First-principles data

formula & case & theory & remark & sum of the net Bader charges of the molecule's atoms [e] & molecular bond length [Å] & displacement of the most displaced atom of the amorphous host [Å] & strain energy of the glass network [eV] \\
\hline
amorphous SiO2 of ordinary density, built by bond switching & one H2 molecule, at one cell's bottleneck, in a ring of 7 Si and 7 O atoms, centred 2.39 Å from the nearest atom of the undisturbed glass, closest contact H to O 2.39 Å, at the transition state & r2SCAN+rVV10 & the glass is a bond-switching model & 0.00 & 0.739 & 0.18 & 0.04 \\